{"formula": "SrPbTi2O6", "sg": "Pmm2", "xc": "N12", "enthalpy of formation [eV atom⁻¹]": -2.68}
{"formula": "SrCaCdS3", "sg": "C2/c", "xc": "MACE-MPA-0+D3(BJ) (machine-learned potential)", "enthalpy of formation [eV atom⁻¹]": -1.73}
{"formula": "dicalcium cuprate", "sg": "Immm", "case": "(100) biaxial strain, ε_∥ = +2%, ε_⊥ = 0", "xc": "DFT (r2SCAN)", "lowest zone-center optical phonon frequency (negative if imaginary) [cm-1]": 157.4}
{"formula": "W3PN2", "sg": "R32", "xc": "DFT (LDA)", "V/N [Å3/atom]": 11.5}
{"formula": "NaLiGeF6", "sg": "P312", "xc": "DFT (LDA)", "calculated direct band gap [eV]": 6.319}
{"formula": "TaWCu2", "sg": "Pm", "xc": "PET-OMat-S (machine-learned potential)", "lowest zone-center optical phonon frequency (negative if imaginary) [cm-1]": 69.05}
{"formula": "BiSbTe5", "sg": "Cm", "xc": "rVV10", "enthalpy of formation [eV atom⁻¹]": 0.00}
{"formula": "Mg2STe", "sg": "P3m1", "case": "uniaxially strained by -3% along [0001]", "xc": "PET-OMat-S (machine-learned potential)", "remark": "without LO-TO splitting", "highest Γ-point phonon frequency [cm-1]": 369}
{"formula": "MoGeO2", "sg": "R-3m", "case": "uniaxially strained by -3% along [11-20]", "xc": "DFT (r2SCAN)", "V/N [Å3/atom]": 11.6}
{"formula": "AgCuAsO4", "sg": "I-4", "case": "+3% shear strain between [100] and [001]", "xc": "hybrid DFT (HSE06)", "lowest zone-center optical phonon frequency (negative if imaginary) [cm-1]": 65.56}
{"formula": "TaRu2Co", "sg": "P4/mmm", "xc": "TM", "V/N [Å3/atom]": 13.6}
{"formula": "BaCaAuAs", "sg": "F-43m", "xc": "hybrid DFT (HSE06)", "calculated electronic band gap [eV]": 0.78}
{"formula": "CuNiGe3O8", "sg": "Cm", "case": "-1.5% biaxial strain in the (100) plane", "xc": "hybrid DFT (HSE06)", "highest spin moment of any atom [μB]": 1.737, "mean in-plane stress σ_∥ (positive = tensile) [GPa]": -7.077}
{"formula": "Sr2CoAuP2", "sg": "P-6m2", "xc": "hybrid DFT (HSE06)", "remark": "doubtful", "net magnetization [Bohr magnetons per atom]": 0.32}
{"formula": "barium zinc oxysulfide", "sg": "P63mc", "xc": "GW (G₀W₀@HSE06)", "calculated direct band gap [eV]": 4.242}
{"formula": "CsRbSr2Bi2", "sg": "P4mm", "xc": "PBEsol+D3", "hole effective mass (harmonic mean over directions) [mₑ]": 0.734}
{"formula": "LaPdMnGe2", "sg": "I-4m2", "case": "at 5 GPa", "xc": "PBEsol+SOC", "DOS within ~0.2 eV of E_F [states/eV per atom]": 0.560, "highest spin moment of any atom [μB]": 3.229, "highest atom-resolved orbital moment m_L in absolute value [μB]": 0.010}
{"formula": "Pd2AuIn", "sg": "P4/mmm", "xc": "DFT (LDA)", "DOS within ~0.2 eV of E_F [states/eV per atom]": 0.172, "average electron speed at the Fermi level [10⁵ m/s]": 6.490}
{"formula": "Ba3SrTa2O9", "sg": "P-3m1", "xc": "MACE-MPA-0 (machine-learned potential)", "enthalpy of formation [eV atom⁻¹]": -3.13}
{"formula": "YNi2Zn", "sg": "P63/mmc", "xc": "SevenNet-0 (machine-learned potential)", "Hill-averaged shear modulus G_H [GPa]": 28.53, "VRH-averaged elastic modulus E [GPa]": 78.15, "single-crystal elastic constant C11 [GPa]": 134.2, "single-crystal elastic constant C12 [GPa]": 91.72, "single-crystal elastic constant C13 [GPa]": 77.59, "single-crystal elastic constant C33 [GPa]": 136.7}
{"formula": "HfTiMoNi", "sg": "F-43m", "xc": "MS1", "calculated electronic band gap [eV]": 0.00}
{"formula": "Ga4Te3Se", "sg": "Pm", "case": "shear strain of +3% between the [100] and [010] directions", "xc": "HSE06+D3(BJ)", "lowest zone-center optical phonon frequency (negative if imaginary) [cm-1]": 49.80}
{"formula": "Cu2GaAsSe4", "sg": "I-42m", "xc": "PET-OMat-S (machine-learned potential)", "remark": "doubtful: the cell is unstable against strain in DFT", "single-crystal elastic constant C44 [GPa]": 2.58, "Poisson's ratio (Hill)": 0.452, "isotropic aggregate V_P [km/s]": 3.582, "shear sound speed (polycrystalline) [km/s]": 1.059, "Debye temperature Θ_D from the average sound velocity [K]": 125.0}
{"formula": "ZnRh2In", "sg": "Fm-3m", "xc": "HISS", "remark": "without LO-TO splitting", "highest Γ-point phonon frequency [cm-1]": 212}
{"formula": "VInSbF6", "sg": "P3", "xc": "r2SCAN+rVV10", "lowest zone-center optical phonon frequency (negative if imaginary) [cm-1]": 77.35}
{"formula": "Ca2AlGaTa2O10", "sg": "C2", "xc": "DFT (PBEsol)", "enthalpy of formation [eV atom⁻¹]": -2.92}
{"formula": "In5Al3As8", "sg": "R3m", "xc": "DFT (PBEsol)", "V/N [Å3/atom]": 26.1}
{"formula": "zinc-blende aluminum monophosphide", "xc": "hybrid DFT (HSE06)", "calculated electronic band gap [eV]": 2.31, "experimental value": "band gap 2.5 eV (sphalerite, 298 K)"}
{"formula": "CsRb2Au3Br6", "sg": "C2/m", "xc": "MS-B86bl", "remark": "doubtful: it includes the strain energy of another functional's geometry", "enthalpy of formation [eV atom⁻¹]": -0.98}
{"formula": "FePtAl2", "sg": "P4/mmm", "xc": "DFT (PBEsol)", "V/N [Å3/atom]": 12.7}
{"formula": "SiZr2TiO8", "sg": "Cmm2", "xc": "GW (G₀W₀@HSE06)", "calculated electronic band gap [eV]": 4.41}
{"formula": "KTlS", "sg": "P3m1", "xc": "PET-OMat-S (machine-learned potential)", "K_0 [GPa]": 12}